W(CO)6 adsorbed on silicon (100)-(2×1) terminated with one H per dimer atom, molecular adsorption, coverage 0.85 nm⁻² by rev-vdW-DF2//r2SCAN+rVV10 (remark: not checked against measurements) → electronic adsorption energy ΔE_ads, exothermic negative -0.37 eV
CO adsorbed on GaN(0001) with NH2 on 3/4 of the top Ga atoms and NH3 on the remaining 1/4, molecular adsorption, coverage 0.95 nm⁻² by HSE06-D3//r2SCAN+rVV10 (remark: not checked against measurements; the slab has an unscreened polarization field) → electronic adsorption energy ΔE_ads, exothermic negative -0.14 eV
atomic I on the mixed Al/Ni-terminated NiAl(110) surface by rev-vdW-DF2 (remark: this method missed its lab check) → adsorbate binding energy (negative = attractive) -2.74 eV, formation energy referenced to gas-phase HI and H2 -1.61 eV
WF6 adsorbed on bare monoclinic HfO2(001), coverage 0.95 per nm², intact by HSE06-D3//r2SCAN+rVV10 (remark: not checked against measurements; the surface is metastable, as it has a lower form; at best metastable, as a reacted form is lower in r2SCAN+rVV10; a bond of the surface opens) → electronic adsorption energy ΔE_ads, exothermic negative -3.50 eV
VO(OiPr)3 adsorbed on α-cristobalite SiO2(101) with 4.9 single silanols per nm², molecular adsorption, coverage 0.61 nm⁻² by rev-vdW-DF2//r2SCAN+rVV10 (remark: the same calculation in r2SCAN+rVV10 missed its lab check) → electronic adsorption energy ΔE_ads, exothermic negative -1.24 eV
adsorbed O2 on hydroxylated bixbyite-type In2O3(111), 3.4 bridging OH/nm², molecular adsorption, coverage 0.56 nm⁻² by rev-vdW-DF2//r2SCAN+rVV10 (remark: not checked against measurements) → electronic adsorption energy ΔE_ads, exothermic negative -0.15 eV
H2 adsorbed on the Ru(0001) surface precovered with 6.9 × 10^14 CH3/cm², supercell area of 1.02 nm² by optB88-vdW//rev-vdW-DF2 (remark: the same calculation in rev-vdW-DF2 missed its lab check on clean surfaces) → adsorbate binding energy (negative = attractive) -0.36 eV
AlCl3/β-Ga2O3(010) adsorption system, bare surface, molecular adsorption, coverage 0.73 nm⁻² by rev-vdW-DF2//r2SCAN+rVV10 (remark: not checked against measurements; counts from the monomer, though the vapour can be largely dimers; the surface is metastable, as it has a lower form; at best metastable, as a reacted form is lower in r2SCAN+rVV10) → electronic adsorption energy ΔE_ads, exothermic negative -3.20 eV
CH3F/Mo(111) by RPBE//rev-vdW-DF2 (remark: the same calculation in rev-vdW-DF2 missed its lab check) → adsorbate binding energy (negative = attractive) -0.03 eV, formation energy taking CH4(g), HF(g) and H2(g) as reference states 1.18 eV
SiH3(NiPr2) adsorbed on the clean Ni(111) surface, molecular adsorption, coverage 1.20 nm⁻² by rev-vdW-DF2 (remark: the same calculation in r2SCAN+rVV10 missed its lab check; at best metastable, as a reacted form is lower in r2SCAN+rVV10) → electronic adsorption energy ΔE_ads, exothermic negative -0.78 eV
MgCp2 adsorbed on bare Si0.5Ge0.5(100), with buckled dimers (p(2×2)), coverage 0.82 per nm², intact by HSE06-D3//r2SCAN+rVV10 (remark: the same calculation in r2SCAN+rVV10 missed its lab check; partly dissociated, with a bond stretched by over 18%; one random arrangement of the alloy) → electronic adsorption energy ΔE_ads, exothermic negative -2.15 eV
adsorbed SiH3 on clean TiN(100), molecular adsorption, coverage 0.86 nm⁻² by r2SCAN+rVV10 (remark: this method missed its lab check; the program warned about an electronic state) → electronic adsorption energy ΔE_ads, exothermic negative -2.15 eV
CpH adsorbed on Rh(111) precovered with 7.9 CO per nm², supercell area of 1.01 nm² by r2SCAN+rVV10//rev-vdW-DF2 (remark: the same calculation in rev-vdW-DF2 missed its lab check on clean surfaces; the slab's lower magnetic state isn't used) → adsorbate binding energy (negative = attractive) -2.42 eV, change in adsorbate binding energy from the clean surface (positive = weakened, negative = strengthened) 0.24 eV
benzene adsorbed on β-Si3N4(0001) with 6.0 NH2 and 6.0 NH per nm², molecular adsorption, coverage 0.67 nm⁻² by ωB97M-V//r2SCAN+rVV10 (remark: not checked against measurements) → electronic adsorption energy ΔE_ads, exothermic negative -0.40 eV
MeCHO adsorbed on Co(0001), with a full layer of H in fcc hollows, molecular adsorption, coverage 1.19 nm⁻² by r2SCAN+rVV10 (remark: not checked against measurements; at best metastable, as a reacted form is lower in r2SCAN+rVV10) → electronic adsorption energy ΔE_ads, exothermic negative -0.29 eV
TiI4 adsorbed on monolayer MoS2 (freestanding), molecular adsorption, coverage 0.72 nm⁻² by r2SCAN+rVV10 (remark: not checked against measurements) → electronic adsorption energy ΔE_ads, exothermic negative -0.56 eV
SiMeCl3 adsorbed on bare α-Al2O3(0001), molecular adsorption, coverage 0.73 nm⁻² by RPBE-D3//r2SCAN+rVV10 (remark: not checked against measurements; at best metastable, as a reacted form is lower in r2SCAN+rVV10) → electronic adsorption energy ΔE_ads, exothermic negative -0.86 eV
CH3CH(CH3)NCHCHNH adsorbed on NiSi(111) exposing both Ni and Si atoms by rev-vdW-DF2 (remark: this method missed its lab check; the surface itself rearranges) → adsorbate binding energy (negative = attractive) -3.61 eV, formation energy taking CH4(g), NH3(g) and H2(g) as reference states 2.92 eV
ZnEt2 adsorbed on fluorinated wurtzite ZnO(10-10), with 11.9 F per nm², molecular adsorption, coverage 0.50 nm⁻² by RPBE-D3//r2SCAN+rVV10 (remark: not checked against measurements; the surface is metastable, as it has a lower form; a bond of the surface opens) → electronic adsorption energy ΔE_ads, exothermic negative -0.82 eV
CH3* on Al-terminated θ-CuAl2(001) with 9.6 Cl* per nm² already present, supercell area of 1.46 nm² by optB88-vdW//rev-vdW-DF2 (remark: the same calculation in rev-vdW-DF2 missed its lab check on clean surfaces; the surface itself rearranges; an adsorbed state may be short-lived; the layer has a lower arrangement that the search missed; may include a further rebuilding of the surface) → adsorbate binding energy (negative = attractive) -2.18 eV, change in adsorbate binding energy from the clean surface (positive = weakened, negative = strengthened) 0.12 eV
MgCp2 adsorbed on bare AlN(10-10), molecular adsorption, coverage 1.08 nm⁻² by rev-vdW-DF2//r2SCAN+rVV10 (remark: not checked against measurements; partly dissociated, with a bond stretched by over 18%) → electronic adsorption energy ΔE_ads, exothermic negative -3.21 eV
TiCl4 on the hydroxylated (001) facet of anatase-phase TiO2 carrying 4.7 terminal OH groups per nm², molecular adsorption, coverage 0.78 nm⁻² by ωB97M-V//r2SCAN+rVV10 (remark: not checked against measurements; the real surface's reconstruction is left out; a bond of the surface opens) → electronic adsorption energy ΔE_ads, exothermic negative -1.66 eV
C2H2 on the silicon-terminated (021) surface of C49-phase TiSi2 (lattice parameters a < c < b) by r2SCAN+rVV10//rev-vdW-DF2 (remark: the same calculation in rev-vdW-DF2 missed its lab check) → adsorbate binding energy (negative = attractive) -2.62 eV, formation energy referenced to gas-phase CH4 and H2 2.29 eV
CH3F/W(110) by RPBE//rev-vdW-DF2 (remark: the same calculation in rev-vdW-DF2 missed its lab check) → adsorbate binding energy (negative = attractive) 0.09 eV, formation energy taking CH4(g), HF(g) and H2(g) as reference states 1.30 eV
adsorbed HCHO on unpassivated Ge(100) with a p(2×2) buckled-dimer reconstruction, molecular adsorption, coverage 0.78 nm⁻² by r2SCAN+rVV10 (remark: this method missed its lab check) → electronic adsorption energy ΔE_ads, exothermic negative -1.40 eV
SiMe2(NMe2)2 adsorbed on Ir(111), with a quarter layer of O in fcc hollows (2×2), molecular adsorption, coverage 0.98 nm⁻² by vdW-DF2 (remark: not checked against measurements) → electronic adsorption energy ΔE_ads, exothermic negative -0.97 eV
MeNH2 adsorbed on bare Cu(111), molecular adsorption, coverage 1.14 nm⁻² by RPA@PBEsol//r2SCAN+rVV10 (remark: this method missed its lab check) → electronic adsorption energy ΔE_ads, exothermic negative -0.73 eV
SiCl4 adsorbed on clean tetragonal W2N(001) (β-Mo2N type), molecular adsorption, coverage 0.68 nm⁻² by rev-vdW-DF2 (remark: the same calculation in r2SCAN+rVV10 missed its lab check; the surface is metastable, as it has a lower form; at best metastable, as a reacted form is lower in r2SCAN+rVV10; a bond of the surface opens) → electronic adsorption energy ΔE_ads, exothermic negative -2.06 eV
c-C(CH2)CHCHCHCH adsorbed on HfSi(210) with Si termination (cell axes b < c < a) by r2SCAN+rVV10//rev-vdW-DF2 (remark: the same calculation in rev-vdW-DF2 missed its lab check) → adsorbate binding energy (negative = attractive) -2.63 eV, formation energy referenced to gas-phase CH4 and H2 6.20 eV
AlHMe2 adsorbed on hydroxylated monoclinic ZrO2(-111), with 4.5 bridging OH per nm², molecular adsorption, coverage 0.75 nm⁻² by RPBE-D3//r2SCAN+rVV10 (remark: not checked against measurements; counts from the monomer, though the vapour can be largely dimers; a bond of the surface opens) → electronic adsorption energy ΔE_ads, exothermic negative -2.15 eV
adsorbed TiI4 on the silicon-terminated (210) surface of TiSi (indexed with b < c < a) by r2SCAN+rVV10//rev-vdW-DF2 (remark: the same calculation in rev-vdW-DF2 missed its lab check) → adsorbate binding energy (negative = attractive) -3.07 eV, formation energy w.r.t. Ti(s) + HI(g) + H2(g) -7.84 eV
PtO/Pt(111) by RPBE//rev-vdW-DF2 (remark: the same calculation in rev-vdW-DF2 missed its lab check) → adsorbate binding energy (negative = attractive) -3.22 eV, formation energy w.r.t. Pt(s) + H2O(g) + H2(g) 2.13 eV